Computed values

As1 Ni5 Zn2 [I4/mmm] by DFT (PBEsol) => ΔHf -0.22 eV per atom
Ir1 Mn1 Ti1 Zn1 [F-43m] by DFT (PBEsol) => ΔHf -0.38 eV per atom